{"compound": "C diffusion into the Ru(10-11) surface", "system": "1.5 C/nm², most stable site at depth ≤ 2.15 Å → most stable site at 2.15–4.3 Å depth", "method": "BEEF-vdW on rescaled rev-vdW-DF2 geometries", "remark": "not checked against measurements; not the effective barrier, as the route passes a lower minimum that would trap the atom", "transition-state energy relative to the initial state, excluding zero-point energy [eV]": 1.89}
{"compound": "inward diffusion of F at the Mo/Si-terminated tetragonal MoSi2(110) surface", "system": "the most weakly bound atom of an adsorbed layer of 9.3 F atoms/nm² (5 per cell), with the others left on the surface, from its most stable site on the surface to that 2.15 to 4.3 Å deep", "method": "BEEF-vdW on rescaled rev-vdW-DF2 geometries", "remark": "not checked against measurements; metastable, as a structure with a displaced host atom lies lower; a lower route may have been missed; the saddle leads to a state with another adatom moved; not the effective barrier, as the route passes a lower minimum that would trap the atom", "transition-state energy relative to the initial state, excluding zero-point energy [eV]": 4.77}
{"compound": "outward diffusion of S at the Ir(111) surface", "system": "1.7 S atoms/nm², from its most stable site 2.15 to 4.3 Å deep to that up to 2.15 Å deep", "method": "rev-vdW-DF2", "remark": "not checked against measurements; a host atom moved far off its site; the saddle leads to a state with a displaced host atom; not the effective barrier, as the route passes a lower minimum that would trap the atom", "transition-state energy relative to the initial state, excluding zero-point energy [eV]": 0.30}
{"compound": "O diffusion into the stepped Rh(211) surface", "system": "most weakly bound atom of a 9.9 atoms/nm² O adlayer (7 per cell), the rest remaining adsorbed, from its most stable subsurface site within 2.15 Å of the surface to its most stable site at a depth of 2.15–4.3 Å", "method": "rev-vdW-DF2", "remark": "not checked against measurements; metastable, as a structure with another adatom moved lies lower; a whole plane shifted sideways, so it may depend on the slab's size; a lower route may have been missed; not the effective barrier, as the route passes a lower minimum that would trap the atom", "transition-state energy relative to the initial state, excluding zero-point energy [eV]": 2.07}
{"compound": "outward diffusion of O at the Ni/Si-terminated NiSi(010) surface", "system": "axes b < a < c, the most weakly bound atom of an adsorbed layer of 5.2 O atoms/nm² (3 per cell), with the others left on the surface, from its most stable site 2.15 to 4.3 Å deep to that up to 2.15 Å deep", "method": "r2SCAN+rVV10 on rescaled rev-vdW-DF2 geometries", "remark": "not checked against measurements; metastable, as a structure with a displaced host atom lies lower; a whole plane shifted sideways, so it may depend on the slab's size; the saddle leads to a state with a displaced host atom; not the effective barrier, as the route passes a lower minimum that would trap the atom", "transition-state energy relative to the initial state, excluding zero-point energy [eV]": 0.63}